Computed values

compound, space group, case, functional, E_vac − E_VBM [eV]
Ba3ZnP2S, P4/mmm, "(110) surface, 9.9 Å film", GGA-PBE, 3.3